Calculated properties

We ran r²SCAN on Sb₂Ir₂O₇ in Fd-3m and found that its reflectivity at 589 nm is 23.78 %, its n at 589 nm is 1.705, its extinction coefficient κ (λ = 589 nm) is 1.277, its n at 193 nm is 2.048 and its extinction coefficient κ (λ = 193 nm) is 1.998. When Lu₂IrCo in P4/mmm (at a pressure of 2.5 GPa) is calculated with r²SCAN, the reflectivity at 589 nm is 48.23 %, the n at 589 nm is 2.913, the extinction coefficient κ (λ = 589 nm) is 2.683, the n at 193 nm is 1.703 and the extinction coefficient κ (λ = 193 nm) is 2.237. When CaYSe₂ in R-3m is calculated with WC, the reflectivity at 589 nm is 8.135 %, the n at 589 nm is 1.590, the extinction coefficient κ (λ = 589 nm) is 0.464, the n at 193 nm is 2.012 and the extinction coefficient κ (λ = 193 nm) is 2.088. When Mo₂WSi₃C₆ in P3m1 is calculated with r²SCAN, the reflectivity at 589 nm is 47.73 %, the n at 589 nm is 3.250, the extinction coefficient κ (λ = 589 nm) is 2.610, the n at 193 nm is 2.329 and the extinction coefficient κ (λ = 193 nm) is 1.685. We ran r2SCAN-L on RuCuAl₃ in I4mm (shear strain of +6.75% between the [110] and [001] directions) and found that its reflectivity at 589 nm is 49.74 %, its n at 589 nm is 3.204, its extinction coefficient κ (λ = 589 nm) is 2.798, its n at 193 nm is 1.426 and its extinction coefficient κ (λ = 193 nm) is 2.525. We ran G0W0+BSE on Ca3CdS4 in Pmmm and found that its reflectivity at 589 nm is 18.35 % and its n at 589 nm is 2.499. We ran r2SCAN+D3(BJ) on HNiS₂ in Pmn2₁ (fixed HRhS₂ cell) and found that its reflectivity at 589 nm is 37.78 %, its n at 589 nm is 2.550, its extinction coefficient κ (λ = 589 nm) is 1.947, its n at 193 nm is 1.664 and its extinction coefficient κ (λ = 193 nm) is 0.753. When Ti₂Fe₂In in P4/mbm is calculated with PBEsol (remark: doubtful: two programs disagree under PBEsol), the reflectivity at 589 nm is 55.67 % and the extinction coefficient κ (λ = 589 nm) is 3.355. We ran LDA on BaBiO3 in Pm-3m (at 4 GPa) and found that its reflectivity at 589 nm is 5.948 %, its n at 589 nm is 1.627, its extinction coefficient κ (λ = 589 nm) is 0.135, its n at 193 nm is 2.387 and its extinction coefficient κ (λ = 193 nm) is 1.290. We ran PBEsol on W2Mn3Co in R-3m and found that its reflectivity at 589 nm is 64.56 %, its n at 589 nm is 3.173, its extinction coefficient κ (λ = 589 nm) is 4.289, its n at 193 nm is 1.039 and its extinction coefficient κ (λ = 193 nm) is 2.701. We ran MN12-L on Au₅Al₂ in I4/mmm (at a pressure of 2.5 GPa) and found that its reflectivity at 589 nm is 63.82 %, its n at 589 nm is 1.997, its extinction coefficient κ (λ = 589 nm) is 3.619, its n at 193 nm is 1.519 and its extinction coefficient κ (λ = 193 nm) is 1.462. We ran r²SCAN on Cu6SiGe in Pmm2 and found that its reflectivity at 589 nm is 47.16 %, its n at 589 nm is 2.754, its extinction coefficient κ (λ = 589 nm) is 2.599, its n at 193 nm is 1.489 and its extinction coefficient κ (λ = 193 nm) is 2.013. When SiS2 in P63/mmc is calculated with rev-vdW-DF2, the reflectivity at 589 nm is 28.64 %, the n at 589 nm is 2.979, the extinction coefficient κ (λ = 589 nm) is 0.930, the n at 193 nm is 2.767 and the extinction coefficient κ (λ = 193 nm) is 3.186. When Sr2Pt4Si3 in I-4m2 (-1% biaxial strain in the (100) plane) is calculated with r2SCAN-L, the reflectivity at 589 nm is 49.09 %, the n at 589 nm is 2.462, the extinction coefficient κ (λ = 589 nm) is 2.713, the n at 193 nm is 1.440 and the extinction coefficient κ (λ = 193 nm) is 1.509. When ScNiAl2 in Cmcm (+2.4% uniaxial strain along [100]) is calculated with r²SCAN, the reflectivity at 589 nm is 54.21 %, the n at 589 nm is 2.951, the extinction coefficient κ (λ = 589 nm) is 3.189, the n at 193 nm is 1.340 and the extinction coefficient κ (λ = 193 nm) is 2.448. We ran PBEsol on trirutile MgBi₂O₆ (biaxially strained by +1% in the (001) plane) and found that its reflectivity at 589 nm is 22.38 %, its n at 589 nm is 2.646, its extinction coefficient κ (λ = 589 nm) is 0.585, its n at 193 nm is 2.251 and its extinction coefficient κ (λ = 193 nm) is 0.775. When mercury(II) molybdate in P2/c is calculated with PBEsol (remark: doubtful: two programs disagree under PBEsol), the reflectivity at 589 nm is 28.74 %. When Bi2InO4F in C2/m (+1.6% biaxial strain in the (001) plane) is calculated with HSE06+BSE, the reflectivity at 589 nm is 18.79 % and the n at 589 nm is 2.530. When CaSn₂Zn₃O₆ in P4mm is calculated with SG4, the reflectivity at 589 nm is 20.86 %, the n at 589 nm is 2.609, the extinction coefficient κ (λ = 589 nm) is 0.400, the n at 193 nm is 1.683 and the extinction coefficient κ (λ = 193 nm) is 0.882. When ordered W₀.₇₅Mo₀.₂₅O₃ in I4mm (-2.4% uniaxial deformation along [100]) is calculated with PBEsol, the reflectivity at 589 nm is 21.05 %, the n at 589 nm is 2.581, the n at 193 nm is 1.497 and the extinction coefficient κ (λ = 193 nm) is 0.822. We ran r²SCAN on PdCu₅P in P4/mmm and found that its reflectivity at 589 nm is 63.94 %, its n at 589 nm is 2.184, its extinction coefficient κ (λ = 589 nm) is 3.753, its n at 193 nm is 1.370 and its extinction coefficient κ (λ = 193 nm) is 1.558. We ran PBEsol on Rb2TeO2F4 in I4/m (-0.75% uniaxial strain along [100]) and found that its reflectivity at 589 nm is 5.599 %, its n at 589 nm is 1.620, its extinction coefficient κ (λ = 589 nm) is 0.000, its n at 193 nm is 1.516 and its extinction coefficient κ (λ = 193 nm) is 0.159. When Ag3Sn2Sb in P4/mmm (on the lattice of Cu3Sn2Sb) is calculated with r²SCAN, the reflectivity at 589 nm is 73.94 %, the extinction coefficient κ (λ = 589 nm) is 4.836, the n at 193 nm is 0.872 and the extinction coefficient κ (λ = 193 nm) is 2.009. We ran PBEsol on Bi₂SbS₂ in C2/m (fixed Bi₂AsS₂ cell) and found that its reflectivity at 589 nm is 55.76 %, its n at 589 nm is 5.245, its extinction coefficient κ (λ = 589 nm) is 2.902, its n at 193 nm is 0.856 and its extinction coefficient κ (λ = 193 nm) is 2.050. When TiSe₅ in Cmcm (+2.4% biaxial strain parallel to (010), zero out-of-plane strain) is calculated with mBEEF, the reflectivity at 589 nm is 44.30 %, the n at 589 nm is 2.459, the extinction coefficient κ (λ = 589 nm) is 2.386, the n at 193 nm is 1.038 and the extinction coefficient κ (λ = 193 nm) is 1.363. When chromium arsenide in I4₁md is calculated with r²SCAN, the reflectivity at 589 nm is 43.16 %, the n at 589 nm is 3.364, the n at 193 nm is 1.120 and the extinction coefficient κ (λ = 193 nm) is 2.149. We ran PBEsol on Zr₅TaSiC₃ in P3m1 and found that its reflectivity at 589 nm is 53.42 %, its n at 589 nm is 3.228, its extinction coefficient κ (λ = 589 nm) is 3.137, its n at 193 nm is 1.643 and its extinction coefficient κ (λ = 193 nm) is 1.970. We ran PBEsol on TaNiGe in P4/nmm and found that its reflectivity at 589 nm is 51.26 %, its n at 589 nm is 3.843, its extinction coefficient κ (λ = 589 nm) is 2.843, its n at 193 nm is 1.946 and its extinction coefficient κ (λ = 193 nm) is 2.286. When antiperovskite Sc₃InN in Pm-3m (+1.5% axial strain along [001] at fixed cross-section) is calculated with r²SCAN, the reflectivity at 589 nm is 44.88 %, the n at 589 nm is 3.451, the extinction coefficient κ (λ = 589 nm) is 2.287, the n at 193 nm is 1.158 and the extinction coefficient κ (λ = 193 nm) is 2.020. We ran PBEsol on InGa₂NAsP in Pm and found that its reflectivity at 589 nm is 32.67 %, its n at 589 nm is 3.597, its extinction coefficient κ (λ = 589 nm) is 0.488, its n at 193 nm is 1.583 and its extinction coefficient κ (λ = 193 nm) is 2.468. We ran BEEF-vdW on MgGa₂Te₄ in I422 (at a pressure of 6 GPa) and found that its reflectivity at 589 nm is 47.00 %, its n at 589 nm is 4.575, its extinction coefficient κ (λ = 589 nm) is 1.857, its n at 193 nm is 1.189 and its extinction coefficient κ (λ = 193 nm) is 2.302. We ran r²SCAN on Hf₂C₃ in Cmcm (fixed Hf₂B₃ cell) and found that its reflectivity at 589 nm is 52.38 %, its n at 589 nm is 3.436, its extinction coefficient κ (λ = 589 nm) is 3.031, its n at 193 nm is 1.850 and its extinction coefficient κ (λ = 193 nm) is 1.968.